Calculated properties

Task: estimate the DFT-r2SCAN result for Si(001) + 1 Si + 4 H (structure 872783).
Answer: energy change from the start -1.40 eV